{"compound": "K4Na4SiGe3As8", "space_group": "C2", "system": "-2.4% biaxial strain in the (001) plane", "method": "DFT-PBE", "strain energy Es [meV per atom]": 3.759, "mean in-plane stress σ∥ (positive = tensile) [GPa]": -0.854}
{"compound": "Mg3ZnO4", "space_group": "P-43m", "system": "-1.5% biaxial strain in the (001) plane", "method": "PET-OMat-S (machine-learned potential)", "strain energy Es [meV per atom]": 2.100, "mean in-plane stress σ∥ (positive = tensile) [GPa]": -1.882}
{"compound": "AlB5N6", "space_group": "Cm", "system": "+2.4% biaxial strain in the (001) plane, other dimensions held", "method": "DFT (LDA)", "strain energy Es [meV per atom]": 19.79, "mean in-plane stress σ∥ (positive = tensile) [GPa]": 19.81}
{"compound": "MoMnBa₂O₆", "space_group": "Fm-3m", "system": "biaxially strained by +4.5% in the (001) plane, cell otherwise fixed", "method": "MACE-MPA-0+D3(BJ) (machine-learned potential)", "strain energy Es [meV per atom]": 41.71, "mean in-plane stress σ∥ (positive = tensile) [GPa]": 9.314}
{"compound": "Ti₄C₃N", "space_group": "Pm-3m", "system": "+1.5% [001] uniaxial strain", "method": "GFN1-xTB (tight binding)", "strain energy Es [meV per atom]": 2.426, "axial stress under uniaxial loading (tensile positive) [GPa]": 4.925}
{"compound": "xenotime yttrium phosphate", "space_group": "I4₁/amd", "system": "strained +6.75% in shear between [100] and [001]", "method": "DFT (LDA)", "strain energy Es [meV per atom]": 13.03, "shearing stress (τ) [GPa]": 5.348}
{"compound": "CoRuSi₂", "space_group": "P2₁", "system": "-3% (001) biaxial strain", "method": "MACE-MPA-0 (machine-learned potential)", "strain energy Es [meV per atom]": 26.06, "mean in-plane stress σ∥ (positive = tensile) [GPa]": -12.01}
{"compound": "BiSbSeTe₂", "space_group": "Cm", "system": "-0.8% [100] uniaxial strain", "method": "PBE+D3(BJ)", "strain energy Es [meV per atom]": 0.206, "axial stress under uniaxial loading (tensile positive) [GPa]": -0.262}
{"compound": "AlIn₂PAs₂", "space_group": "Imm2", "system": "strained +3% in shear between [010] and [001]", "method": "rev-vdW-DF2", "strain energy Es [meV per atom]": 2.996, "shearing stress (τ) [GPa]": 1.218}
{"compound": "CoF2", "space_group": "P42/mnm", "system": "+1.6% biaxial strain in the (001) plane", "method": "SevenNet-l3i5 (machine-learned potential)", "strain energy Es [meV per atom]": 2.220, "mean in-plane stress σ∥ (positive = tensile) [GPa]": 1.780}
{"compound": "RuRh", "space_group": "R-3m", "system": "-1.5% biaxial strain in the (11-20) plane", "method": "DFT (r2SCAN)", "remark": "doubtful", "strain energy Es [meV per atom]": 13.80}
{"compound": "sulvanite-type copper tantalum selenide", "system": "+2.4% [111] uniaxial strain", "method": "PET-OMat-S (machine-learned potential)", "strain energy Es [meV per atom]": 1.679, "axial stress under uniaxial loading (tensile positive) [GPa]": 0.992}
{"compound": "Mo₂HfN₃", "space_group": "P-6m2", "system": "+2.4% (0001) biaxial strain", "method": "PET-MAD-S 1.6 (machine-learned potential)", "strain energy Es [meV per atom]": 15.71, "mean in-plane stress σ∥ (positive = tensile) [GPa]": 9.537}
{"compound": "SrLaGaO4", "space_group": "I4mm", "system": "+0.5% biaxial strain in the (110) plane", "method": "PET-OMat-S (machine-learned potential)", "strain energy Es [meV per atom]": 0.554, "mean in-plane stress σ∥ (positive = tensile) [GPa]": 1.265}
{"compound": "cesium copper trichloride", "space_group": "C222₁", "system": "biaxially strained by +1% in the (001) plane, cell otherwise fixed", "method": "BLYP+D3", "strain energy Es [meV per atom]": 0.965, "mean in-plane stress σ∥ (positive = tensile) [GPa]": 0.515}
{"compound": "delafossite cuprous aluminate", "space_group": "R-3m", "system": "biaxially strained by +2.4% in the (0001) plane, cell otherwise fixed", "method": "PET-OMAD-S (machine-learned potential)", "strain energy Es [meV per atom]": 12.53, "mean in-plane stress σ∥ (positive = tensile) [GPa]": 8.002}
{"compound": "GeSi₃", "space_group": "P3m1", "system": "biaxially strained by +2.4% in the (0001) plane, cell otherwise fixed", "method": "DFT-PBE", "strain energy Es [meV per atom]": 15.27, "mean in-plane stress σ∥ (positive = tensile) [GPa]": 4.617}
{"compound": "β-germanium nitride", "system": "biaxially strained by +1% in the (0001) plane, cell otherwise fixed", "method": "DFT-PBEsol", "strain energy Es [meV per atom]": 3.433, "mean in-plane stress σ∥ (positive = tensile) [GPa]": 4.341}
{"compound": "Al₃Ga₃Ni₂Pt₂", "space_group": "Pm", "system": "-1.5% (001) biaxial strain", "method": "SevenNet-l3i5 (machine-learned potential)", "strain energy Es [meV per atom]": 3.858, "mean in-plane stress σ∥ (positive = tensile) [GPa]": -2.700}
{"compound": "Mn2AlO4", "space_group": "Imma", "system": "+1.5% biaxial strain in the (001) plane", "method": "CHGNet 0.3.0 (machine-learned potential)", "strain energy Es [meV per atom]": 2.029, "mean in-plane stress σ∥ (positive = tensile) [GPa]": 2.116}
{"compound": "ZnMgGe₂O₆", "space_group": "R3", "system": "+2% (0001) biaxial strain", "method": "DFT-PBEsol", "strain energy Es [meV per atom]": 9.797, "mean in-plane stress σ∥ (positive = tensile) [GPa]": 8.229}
{"compound": "Mo₅W", "space_group": "P4/mmm", "system": "-2.4% [001] uniaxial strain", "method": "EAM (force field)", "strain energy Es [meV per atom]": 10.78, "axial stress under uniaxial loading (tensile positive) [GPa]": -9.022}
{"compound": "hafnium silicate", "space_group": "P2₁", "system": "-2% (001) biaxial strain", "method": "MACE-MPA-0 (machine-learned potential)", "strain energy Es [meV per atom]": 0.505, "mean in-plane stress σ∥ (positive = tensile) [GPa]": -0.359}
{"compound": "Ru₂NbTa", "space_group": "P4mm", "system": "+1.5% (110) biaxial strain", "method": "DFT (r2SCAN)", "remark": "doubtful", "strain energy Es [meV per atom]": 6.836}